A (101) slab of CF-type monocalcium aluminate was studied in G₀W₀@r2SCAN, with the vacuum from r2SCAN (remark: about 3.9 eV less on a face of like energy), where its E_vac − E_CBM (G0W0, most stable face) equals 1.14 eV and its G₀W₀ ionization energy (IE) of the lowest-energy facet equals 9.49 eV. YSc15In32O72 (P3) was studied in DFT-r2SCAN, where its ρ_calc equals 6.20 g/cc, its E_compound − E_competing phases equals 43 meV atom⁻¹ and its cohesive energy equals 5.36 eV atom⁻¹. La2BiTe (I4_1/amd) was studied in DFT-r2SCAN, where its ρ_calc equals 7.17 g/cc, its E_compound − E_competing phases equals -5 meV atom⁻¹, its cohesive energy equals 4.70 eV atom⁻¹ and its density of states at the Fermi level equals 0.48 per eV per atom. Within DFT-r2SCAN, Tc2FeGe3 (Cmmm) is found to have a V/N of 17 A^3/atom.